| Crystal | Case | Functional | Remark | Energy difference between the polarities (polarized up minus down) [J/m²] |
|---|---|---|---|---|
| a shorted capacitor of wurtzite Al0.67Sc0.33N (0001) between Pt(111) electrodes | 8 cation planes thick, ordered alloy with zigzag chains of the rarer cation, fcc Pt strained to fit the film, abrupt single-domain model, with 1/3 N removed for each outermost cation at its top interface | RPBE on r²SCAN+rVV10 geometries | not checked against measurements | 0.62 |
| short-circuited Ir/BaTiO$_3$/Ir heterostructure (tetragonal P4mm film, all layers (001)-oriented) | 16 cation planes thick, ending in TiO2 below and BaO above, fcc Ir strained to fit the film, abrupt single-domain model | r²SCAN+rVV10 | not checked against measurements | -0.72 |
| tetragonal-phase (P4mm) PbTiO$_3$(001) with RuO$_2$-terminated SrRuO$_3$(001) top and bottom contacts shorted together | 17 cation planes thick, ending in PbO, cubic perovskite SrRuO3 strained to fit the film, abrupt single-domain model, with Ba in place of all the outermost cations at its top interface | PBEsol on r²SCAN+rVV10 geometries | not checked against measurements | -0.02 |
| wurtzite Al$_{0.67}$Sc$_{0.33}$N(0001) film sandwiched between two Al(111) electrodes under short-circuit boundary conditions | 8 cation planes thick, ordered alloy with zigzag chains of the rarer cation, fcc Al strained to fit the film, abrupt single-domain model, with 1/3 N removed and 1/3 O added for each outermost cation at its top interface | PBEsol with a finer k-mesh on r²SCAN+rVV10 geometries | not checked against measurements; an electrode reconstructed | 0.23 |
| a shorted capacitor of tetragonal (P4mm) PbTiO3 (001) between Pt(001) electrodes | 16 cation planes thick, ending in TiO2 below and PbO above, fcc Pt strained to fit the film, abrupt single-domain model | RPBE on r²SCAN+rVV10 geometries | not checked against measurements | -1.99 |
| TiN/o-Hf$_{0.5}$Zr$_{0.5}$O$_2$/TiN stack in short circuit ((001)-oriented Pca2_1 film, Ti-terminated (111) electrodes) | 8 cation planes thick, ordered alloy, rock-salt TiN strained to fit the film, abrupt single-domain model, polarization counted from cubic fluorite, with 1/2 N added for each outermost cation at its top interface | LDA on r²SCAN+rVV10 geometries | not checked against measurements | 0.00 |
| a shorted capacitor of polar (Pca21) Hf0.5Zr0.5O2 (001) between W(110) electrodes | 8 cation planes thick, ordered alloy, bcc W strained to fit the film, abrupt single-domain model, polarization counted from cubic fluorite, with 1/2 O removed and 1/2 F added for each outermost cation at its top interface | PBEsol with a finer k-mesh on r²SCAN+rVV10 geometries | not checked against measurements | -0.15 |
| zero-bias MIM junction of FE Hf$_{0.5}$Zr$_{0.5}$O$_2$(111) (Pca2_1) with Ru(0001) on both sides | 6 cation planes thick, ordered alloy, hcp Ru strained to fit the film, abrupt single-domain model, polarization counted from cubic fluorite, with 1 O added for each outermost cation at its top interface | PBEsol with a finer k-mesh on r²SCAN+rVV10 geometries | not checked against measurements | -0.48 |
| short-circuited capacitor of tetragonal P4mm BaTiO$_3$(001) with Ru-terminated RuAl(001) electrodes | 16 cation planes thick, ending in TiO2 below and BaO above, CsCl-type RuAl strained to fit the film, abrupt single-domain model | spin-polarized r²SCAN+rVV10 on geometries relaxed without spin | not checked against measurements; the electrode is strained by up to 5.9% | 0.10 |
| tetragonal-phase (P4mm) BaTiO$_3$(001) with SrO-terminated SrRuO$_3$(001) top and bottom contacts shorted together | 17 cation planes thick, ending in TiO2, cubic perovskite SrRuO3 strained to fit the film, abrupt single-domain model, with Zr in place of all the outermost cations at its top interface | LDA on r²SCAN+rVV10 geometries | not checked against measurements | 0.04 |